Calculated properties

Formula; Case; Functional; Calculated E_g [eV]; expt.
monoclinic hafnium oxide; under 4 GPa pressure; hybrid DFT (HSE06); 5.73; HfO2 (monoclinic, P21/c) at ambient pressure: band gap = 6.0 eV (approximate)